Calculated properties

When Si5C2Ge3 in R3m (at 6 GPa) is calculated with optPBE-vdW, the cell volume per atom is 16.1 A^3/atom.